First-principles data

With DD-PBE0 on HSE06 geometries, we obtain for Ge on Al's site next to La on Al's site in alpha-Al2O3 (R-3c) (charge +2, spin 1/2, about C1 symmetry, nucleus: Al with 6 O at 1.78 to 2.03 Å, 1.99 Å from the atom with the most spin) (remark: the isotropic part lacks core polarization) a ²⁷Al isotropic hyperfine coupling constant of -13.8 MHz and a b(²⁷Al) = (A∥ − A_iso)/2 of 0.62 MHz.
With PBEsol on HSE06 geometries, we obtain for aluminum-site osmium (Os_Al) in AlN (charge -1, spin 1, about C3v symmetry, nucleus: Al with 4 N at 1.88 to 1.90 Å, 5.42 Å from the atom with the most spin, mean of 3 alike) (remark: the isotropic part lacks core polarization) a ²⁷Al isotropic hyperfine coupling constant of 2.64 MHz and a b(²⁷Al) = (A∥ − A_iso)/2 of 0.19 MHz.